Simulation summary

* bare W(110), C atom (in C2H6Si; bonded to 3 H and Si) of the adsorbed product of the step SiMe3* → SiMe2* + Me* (earlier: SiMe3(NMe2) dissociates at its bond to NMe2), coverage 0.88 per nm²: r2SCAN ΔSCF on r2SCAN+rVV10 geometries (remark: not checked against measurements; the product may have lower forms) C 1s core-level shift vs. C bound to 3 H and Si in gas-phase DMATMS after adding the work function of the adsorbate-free surface -0.89 eV, initial-state contribution to the C 1s core-level shift relative to C bonded to 3 H and Si in gas-phase SiMe3(NMe2), with the work function of the adsorbate-free surface added 1.44 eV, electronic relaxation component of the C 1s core-electron binding energy (CEBE) shift from C coordinated by 3 H and one Si in gas-phase N,N-dimethyltrimethylsilylamine, corrected by adding the adsorbate-free substrate's work function -2.33 eV
* a-SiO$_2$ with OH coverage of 4.1 nm⁻², C atom (bonded to 2 H, C and Al; one of 3 alike) of intact adsorbed AlEt3, surface concentration Γ = 0.69 nm⁻²: HSE06 ΔSCF on r2SCAN+rVV10 geometries (remark: not checked against measurements; one small patch, and a learned potential made the glass; the surface is metastable, as it has a lower form; at best metastable, as a reacted form is lower) C 1s core-level shift vs. C bonded to 2 H, C and Al in gas-phase Al(C2H5)3 -0.96 eV
* clean CoSi$_2$(111) surface with Si–Co–Si trilayer termination, C atom (in C2CoNO3; bonded to O and Co; one of 2 alike) of reacted Co(CO)3(NO) (split into C2CoNO3 (on Co and Si) and CO (on Co)), surface concentration Γ = 0.91 nm⁻²: PBEsol ΔSCF on r2SCAN+rVV10 geometries (remark: not checked against measurements; other products may be lower) ΔBE(C 1s) vs. C bonded to O and Co in Co(CO)$_3$(NO)(g), bare-surface work function added -2.25 eV
* bare monoclinic-phase HfO$_2$ ($\bar{1}$11) substrate, C atom (in C2H6N; bonded to 3 H and N; C-N 1.46 Å) of reacted SiMe2(NMe2)2 (split into C4H12NSi (on Hf and O) and C2H6N (on Hf)), surface concentration Γ = 0.76 nm⁻²: PBEsol ΔSCF on r2SCAN+rVV10 geometries (remark: not checked against measurements; other products may be lower) C 1s XPS chemical shift vs. C bonded to 3 H and one N in gas-phase BDMADMS -0.83 eV